Na2Ge2O3 (I213, #199); PBE0; calculated least direct gap 2.61 eV; density 3.85 g/cm³; energy above competing phases 134 meV/atom
NiZnAs (F-43m); revTPSS; calculated band gap 0.00 eV
cesium iridium gallium silicide CsIr4Ga2Si2 (P4/mmm, #123); r²SCAN; density 10.45 g/cm³; energy above competing phases 180 meV/atom; cohesive energy 5.28 eV/atom; states at Fermi level 0.40 per eV per atom
Ag24RuSb7O32 (C2, #5), (110) surface plane; r²SCAN; surface energy 0.67 J/m2
nickel indium gallium nitride Ni7In2GaN2 (Amm2, #38); revTPSS; energy of formation -0.12 eV/atom
La6SiTe5 (P-3m1, #164), (01-14) surface plane; RPBE; adsorption energy of H by RPBE -0.22 eV
Mg2SnSiAs4 (I-4, #82); r²SCAN+rVV10; density 4.08 g/cm³; energy above competing phases 3 meV/atom; cohesive energy 3.42 eV/atom
lithium niobium oxide Li6Nb2O7 (P-1, #2); r²SCAN; density 3.83 g/cm³; energy above competing phases 66 meV/atom; cohesive energy 5.25 eV/atom
K6H4O (R-3c, #167); r²SCAN+rVV10; bulk modulus 13 GPa
Bi3B4Br5 (P1), (1-11) surface; r²SCAN+rVV10; surface energy 0.24 J/m2
Na2NbSe2 (R3m); r²SCAN+rVV10; energy of formation -0.92 eV/atom
BeSO4 (R-3, #148); r²SCAN+rVV10; exfoliation energy 12.9 meV/Å²; exfoliation energy without the dispersion term 1.9 meV/Å²